Computed values

* In2ScGaO6 (R3), neutral Sc vacancy, 40-atom cell, from the pure elements: DFT-r2SCAN (remark: doubtful: it includes the strain energy of another functional's geometry) ΔE$_{f}$ 13.98 eV
* ordered In$_{0.75}$Ga$_{0.25}$Sb$_{0.25}$P$_{0.75}$ (R3m), neutral vacancy on the gallium sublattice (VGa), 32-atom cell, chemical potentials of the pure elements: PET-MAD-S 1.6 (machine-learned potential) ΔE$_{f}$ 2.34 eV
* rocksalt ScSb (Fm$\bar{3}$m), neutral vacancy on the antimony sublattice (VSb), supercell size: 32 atoms, chemical potential limit: Sb-rich: DFT-PBE ΔE$_{f}$ 2.86 eV
* potassium hexafluorobismuthate(V) (Ia-3), neutral Bi-site vacancy (VBi), 32-atom cell, from the pure elements: PBEsol+D3(BJ) ΔE$_{f}$ 14.11 eV
* TaWSe$_{4}$, neutral vacancy on the tungsten sublattice (VW) in a sheet, 36-atom cell, chemical potentials of the pure elements: vdW-DF (remark: doubtful: it includes the strain energy of another functional's geometry) ΔE$_{f}$ 3.08 eV
* BaTiO3 (Cmm2), neutral Ti vacancy, under +2.4% of biaxial strain in the (110) plane, 30-atom cell, from the pure elements: PET-OMat-S (machine-learned potential) ΔE$_{f}$ 13.32 eV
* ordered Mg$_{0.5}$Zn$_{0.5}$O (Pmn2$_{1}$), neutral vacancy on the zinc sublattice (VZn), +0.8% equibiaxial strain in (001) ∥ {0001}_hex, supercell size: 32 atoms, pure elemental reservoirs: DFT-PBEsol (remark: doubtful: it includes the strain energy of another functional's geometry) ΔE$_{f}$ 5.93 eV
* ordered Sn$_{0.25}$Si$_{0.25}$Ge$_{0.5}$ (I$\bar{4}$2d), neutral vacancy on the silicon sublattice (VSi), 32-atom supercell at -3% equibiaxial strain parallel to (001), pure elements as reservoirs: PET-MAD-S 1.6+D3(BJ) (machine-learned potential) ΔE$_{f}$ 1.98 eV
* hexagonal WSi$_{2}$ (P6$_{2}$22), neutral vacancy on the tungsten sublattice (VW), supercell size: 27 atoms, chemical potential limit: Si-rich: DFT-PBE ΔE$_{f}$ 1.09 eV
* Pb$_{2}$TiSnO$_{6}$ (Amm2), neutral vacancy on the oxygen sublattice (VO) (site 2 of 5), 30-atom cell, chemical potentials of the pure elements: DFT-PBEsol ΔE$_{f}$ 3.14 eV
* CdInGaSe4 (I-4), neutral Li interstitial, 35-atom cell, from the pure elements: SevenNet-0 (machine-learned potential) ΔE$_{f}$ -1.98 eV
* SnGe2 (P-6m2), neutral Ge-on-Sn antisite (next to 3 Ge and 1 Sn), 36-atom cell, Sn-rich: PET-OMat-S (machine-learned potential) ΔE$_{f}$ -0.11 eV
* ordered Mg$_{0.5}$Zn$_{0.5}$S$_{0.5}$Se$_{0.5}$ (P3m1), neutral vacancy on the selenium sublattice (VSe) (next to 1 Mg and 3 Zn), 48-atom cell, chemical potentials of the pure elements: DFT-r2SCAN ΔE$_{f}$ 4.13 eV
* ordered Ga$_{0.25}$Al$_{0.75}$N (C222), neutral vacancy on the gallium sublattice (VGa), -2.4% biaxial strain in the (110) plane (cubic {100}), 32-atom supercell, referenced to the pure elements: DFT (LDA) (remark: doubtful: it includes the strain energy of another functional's geometry) ΔE$_{f}$ 8.06 eV
* Ga$_{3}$AsSb$_{2}$ (I$\bar{4}$m2), neutral fluorine interstitial (F$_{\mathrm{i}}$), 30-atom cell, chemical potentials of the pure elements: DFT-r2SCAN (remark: doubtful) ΔE$_{f}$ -2.02 eV
* ordered Hf$_{0.25}$Zr$_{0.75}$O$_{2}$ (Amm2), neutral vacancy on the zirconium sublattice (VZr) (site 1 of 2), 24-atom cell, chemical potentials of the pure elements: PET-OMat-S (machine-learned potential) ΔE$_{f}$ 16.09 eV
* ordered PbMo$_{0.5}$W$_{0.5}$O$_{4}$ (I$\bar{4}$), neutral hydrogen interstitial (H$_{\mathrm{i}}$), 24-atom cell, chemical potentials of the pure elements: DFT-PBE (remark: doubtful: it includes the strain energy of another functional's geometry) ΔE$_{f}$ 1.23 eV
* MgSnP$_{2}$ (I$\bar{4}$2d), neutral vacancy on the magnesium sublattice (VMg), 32-atom cell, chemical potentials of the pure elements: DFT-PBE (remark: doubtful) ΔE$_{f}$ 3.97 eV
* ScInN2 (R-3m), neutral Sc vacancy, 28-atom cell, from the pure elements: DFT-r2SCAN ΔE$_{f}$ 9.58 eV
* ordered Zn$_{0.5}$Cd$_{0.5}$CO$_{3}$ (R$\bar{3}$), neutral carbon self-interstitial (C$_{\mathrm{i}}$), 40-atom cell, chemical potentials of the pure elements: MACE-MPA-0 (machine-learned potential) ΔE$_{f}$ 3.87 eV
* KLaTe$_{2}$ (R$\bar{3}$m), neutral lanthanum antisite on the potassium site (LaK), 28-atom cell, chemical potentials of the pure elements: SevenNet-0 (machine-learned potential) ΔE$_{f}$ -0.68 eV
* Ga$_{3}$AsN$_{2}$ (Cmc2$_{1}$), neutral gallium self-interstitial (Ga$_{\mathrm{i}}$), 36-atom cell, chemical potentials of the pure elements: DFT-r2SCAN ΔE$_{f}$ 5.73 eV
* LiHg$_{3}$ (P6$_{3}$/mmc), neutral vacancy on the lithium sublattice (VLi), supercell size: 24 atoms, chemical potential limit: Hg-rich: DFT-r2SCAN ΔE$_{f}$ 0.20 eV
* ordered Ta$_{0.5}$Nb$_{0.5}$N (Imm2), neutral vacancy on the nitrogen sublattice (VN), 32-atom cell, chemical potentials of the pure elements: DFT (LDA) ΔE$_{f}$ 5.33 eV